r²SCAN gives an O vacancy with added H and OH near the interface of nitrided SiO2 on the polar faces of 4H-SiC (d = 0.9 Å into nitrided a-SiO$_{2}$, interface 1 (4H-SiC Si face, (0001))) (remark: one site in one model; a metastable level in HSE06; a lower structure may be missing; its rebonding leaves an atom further out short of a bond; the defect moves or rebonds away from this site; the same calculation in HSE06 missed its lab check) a transition level above valence band of 4H-SiC (+2/+1) of 1.88 eV. HISS gives silicon substituted for carbon near the interface of Al$_{2}$O$_{3}$ with the (0001) face of 4H-SiC (in 4H-SiC at 0.5 Å from interface 2, the C-face (000$\bar{1}$) side contacting Al$_{2}$O$_{3}$, (1O, 3Si)-coordinated site) (remark: one site in one model; a metastable level in HSE06; involves a charge that breaks a bond of the interface's own; not converged with the cell's size; the same calculation in HSE06 missed its lab check) a transition level above valence band of 4H-SiC (0/-1) of 2.41 eV and a transition level above valence band of 4H-SiC (-1/-2) of 1.48 eV.